First-principles data

SevenNet-0 (machine-learned potential) predicts that Zr₄Te₃Se in No. 6 has a formation energy of -0.93 eV/atom.

r2SCAN predicts that a (112̄0)-oriented surface of Mg₂B in No. 164 (7.8 Å thick layer) has a surface energy of 1.23 J/m2.

EAM (force field) gives a (010)-oriented surface of Co₂PtNi₄ in No. 44 (3.5 Å thick layer) a surface energy of 2.22 J/m2.

HSE06 predicts that a (101̄0)-oriented surface of Ag₃ZnAl₆ in No. 164 (10.2 Å thick layer) has a calculated band gap of 0.00 eV.

OFR2 predicts that neutral antisite Al on the Cr sublattice in ZrCr₂Al₄ in No. 139 (28-atom supercell, elemental reference states) (remark: doubtful: it includes the strain energy of another functional's geometry) has a formation energy of -0.10 eV.

MACE-MPA-0 (machine-learned potential) gives MgLaPt2Al2 in P-3m1 (remark: without LO-TO splitting) a highest zone-center phonon of 309 cm-1.

LDA gives Cu substituting for Ni in Li2NiO6I in R3 (1 in 4) a density of states within about 0.4 eV of the Fermi level of 0.368 states/eV per atom, a spin polarisation near the Fermi level of 15.99 %, a net spin moment of the cell of 4.52 μB and a largest spin moment on one atom of 0.669 μB.

r2SCAN+rVV10 gives a two-dimensional structure of MnGeCl₄ in No. 12 (layer number N = 1) a formation energy of -1.23 eV/atom.

LDA predicts that a neutral vacancy on the Se sublattice in Ag₂HgSe₂ in No. 12 (35-atom supercell, elemental reference states) (remark: doubtful: it includes the strain energy of another functional's geometry) has a formation energy of 1.59 eV.

PBEsol+D3(BJ) gives a neutral Ga vacancy (site 6 of 6) in InGa6P7 in R3m (42-atom cell, from the pure elements) (remark: doubtful: it includes the strain energy of another functional's geometry) a formation energy of 4.59 eV.

SevenNet-l3i5 (machine-learned potential) predicts that a (010)-oriented surface of MgSiPAs in No. 9 (8.3 Å thick layer) has a surface energy of 0.66 J/m2.

rVV10 gives a two-dimensional structure of W₂SeTe₃ in No. 8 (2-layer) (remark: doubtful) an ionization potential of 4.54 eV.